Simulation summary

tetragonal Ba2 Ni1 O4 (space group I4/mmm) by DFT (r2SCAN) → elongation of the equilibrium shape 1, flatness of the equilibrium shape 1.88, share of the equilibrium shape on its main form of face 50 %, mean surface energy of the equilibrium shape 0.516 J/m², formation energy of a 5 nm particle -2.016 eV per atom
SrLa4Pt4 (space group Pnma) by DFT (r2SCAN) → formation energy -1.09 eV/atom
orthorhombic Ga3 Ni1 Y4 (space group Pmm2) by DFT (r2SCAN) → magnetic moment 0.04 μB/atom
orthorhombic Au2 S1 Se2 Sn1 (space group Cmc21) by HSE06+D3 → theoretical band gap 0.39 eV